DFT results

Q: What does PET-OMAD-S (machine-learned potential) give for Pt6Pd2W [Immm]?
A: The G_Hill is 84.72 GPa, the isotropic Young's modulus in the Voigt–Reuss–Hill (VRH) scheme is 228.7 GPa, the highest zone-center phonon frequency of the computed cell is 196.2 cm^-1, the alloy formation enthalpy from the I4/mmm parent compounds WPt8 and WPd8 is -13.40 meV per atom, the ν_VRH is 0.350 and the polycrystalline P-wave velocity is 4.341 km/s.

Q: What does SevenNet-l3i5 (machine-learned potential) give for ZrTiGe [P-62m]?
A: The G_Hill is 33.54 GPa, the isotropic Young's modulus in the Voigt–Reuss–Hill (VRH) scheme is 91.91 GPa, the stiffness matrix element C11 is 158.3 GPa, the stiffness matrix element C12 is 116.9 GPa, the stiffness matrix element C13 is 92.72 GPa and the stiffness matrix element C33 is 145.9 GPa.

Q: What does r²SCAN give for CuLiNaAs [Ama2]?
A: The G_Hill is 17.99 GPa, the isotropic Young's modulus in the Voigt–Reuss–Hill (VRH) scheme is 46.58 GPa, the alloy formation enthalpy from the Cmcm parent compounds Na2CuAs and Li2CuAs is 33.12 meV per atom, the ν_VRH is 0.294, the polycrystalline P-wave velocity is 4.056 km/s and the polycrystalline shear wave velocity is 2.189 km/s.

Task: estimate the GGA-PBEsol result for YCuHf2N4 [Cmcm].
Answer: G_Hill 133.4 GPa, isotropic Young's modulus in the Voigt–Reuss–Hill (VRH) scheme 331.8 GPa, highest zone-center phonon frequency of the computed cell 742.5 cm^-1, ν_VRH 0.244, polycrystalline P-wave velocity 6.287 km/s and polycrystalline shear wave velocity 3.661 km/s

Q: What does PET-OMAD-S (machine-learned potential) give for Al3PtRhRu [Amm2]?
A: The G_Hill is 99.35 GPa, the isotropic Young's modulus in the Voigt–Reuss–Hill (VRH) scheme is 255.2 GPa, the ν_VRH is 0.284, the polycrystalline P-wave velocity is 5.761 km/s, the polycrystalline shear wave velocity is 3.164 km/s and the elastic Debye temperature θD is 442.3 K.

Q: What does PET-MAD-S 1.6 (machine-learned potential) give for BaCaTe4 [P4/nbm]?
A: The G_Hill is 19.35 GPa, the isotropic Young's modulus in the Voigt–Reuss–Hill (VRH) scheme is 48.72 GPa, the stiffness matrix element C11 is 54.35 GPa, the stiffness matrix element C12 is 36.21 GPa, the stiffness matrix element C13 is 17.34 GPa and the stiffness matrix element C33 is 54.87 GPa.

Task: estimate the PET-OMat-S (machine-learned potential) result for PtCs2Cl2Br2 [Pmm2].
Answer: G_Hill 4.91 GPa, isotropic Young's modulus in the Voigt–Reuss–Hill (VRH) scheme 12.32 GPa, ν_VRH 0.255, polycrystalline P-wave velocity 1.956 km/s, polycrystalline shear wave velocity 1.121 km/s and elastic Debye temperature θD 106.6 K

Task: estimate the r2SCAN+D3(BJ) result for PNF2 [Cmc2_1].
Answer: G_Hill 7.64 GPa, isotropic Young's modulus in the Voigt–Reuss–Hill (VRH) scheme 19.83 GPa and ν_VRH 0.298

Q: What does EAM (force field) give for Ni3PdPt2 [P3m1]?
A: The G_Hill is 56.82 GPa, the isotropic Young's modulus in the Voigt–Reuss–Hill (VRH) scheme is 154.2 GPa, the stiffness matrix element C11 is 269.2 GPa, the stiffness matrix element C12 is 144.5 GPa, the stiffness matrix element C13 is 126.1 GPa and the stiffness matrix element C33 is 281.1 GPa.

Q: What does GGA-PBEsol give for KC2N2Br [C2/m]?
A: The G_Hill is 3.16 GPa, the isotropic Young's modulus in the Voigt–Reuss–Hill (VRH) scheme is 8.60 GPa, the ν_VRH is 0.363, the polycrystalline P-wave velocity is 2.734 km/s, the polycrystalline shear wave velocity is 1.269 km/s and the elastic Debye temperature θD is 147.2 K.

Task: estimate the SevenNet-l3i5 (machine-learned potential) result for CoIrRu2 [P-6m2].
Answer: G_Hill 79.89 GPa, isotropic Young's modulus in the Voigt–Reuss–Hill (VRH) scheme 216.9 GPa, stiffness matrix element C11 381.3 GPa, stiffness matrix element C12 232.3 GPa, stiffness matrix element C13 175.0 GPa and stiffness matrix element C33 362.3 GPa

Task: estimate the PET-OMat-S (machine-learned potential) result for Sn3Ni2RhSc3 [P-62m].
Answer: G_Hill 57.85 GPa, isotropic Young's modulus in the Voigt–Reuss–Hill (VRH) scheme 148.2 GPa, stiffness matrix element C11 193.1 GPa, stiffness matrix element C12 73.81 GPa, stiffness matrix element C13 87.53 GPa and stiffness matrix element C33 137.4 GPa

Q: What does PET-OMat-S (machine-learned potential) give for Ga3Al2InPAs5 [Cm]?
A: The G_Hill is 37.02 GPa, the isotropic Young's modulus in the Voigt–Reuss–Hill (VRH) scheme is 92.50 GPa, the highest zone-center phonon frequency of the computed cell is 397.0 cm^-1, the alloy formation enthalpy from the Cm parent compounds InAl5PAs5 and InGa5PAs5 is -0.306 meV per atom, the ν_VRH is 0.249 and the empirical Vickers hardness estimate is 5.590 GPa.

Q: What does SevenNet-l3i5 (machine-learned potential) give for Hf2N2Se [Immm]?
A: The G_Hill is 41.13 GPa, the isotropic Young's modulus in the Voigt–Reuss–Hill (VRH) scheme is 109.6 GPa, the ν_VRH is 0.333, the polycrystalline P-wave velocity is 4.362 km/s, the polycrystalline shear wave velocity is 2.184 km/s and the elastic Debye temperature θD is 279.0 K.

Q: What does PET-OMat-S+D3(BJ) (machine-learned potential) give for Zn2AgCu3Si2S8 [P1]?
A: The G_Hill is 29.09 GPa, the isotropic Young's modulus in the Voigt–Reuss–Hill (VRH) scheme is 78.14 GPa, the highest zone-center phonon frequency of the computed cell is 524.7 cm^-1, the alloy formation enthalpy from the Pmn21 parent compounds Cu2ZnSiS4 and Ag2ZnSiS4 is 9.024 meV per atom, the ν_VRH is 0.343 and the polycrystalline P-wave velocity is 5.376 km/s.

Q: What does SevenNet-l3i5 (machine-learned potential) give for Sn4Zn4CaBa3 [C2/m]?
A: The G_Hill is 13.65 GPa, the isotropic Young's modulus in the Voigt–Reuss–Hill (VRH) scheme is 36.10 GPa, the highest zone-center phonon frequency of the computed cell is 162.8 cm^-1, the ν_VRH is 0.322, the polycrystalline P-wave velocity is 3.112 km/s and the polycrystalline shear wave velocity is 1.595 km/s.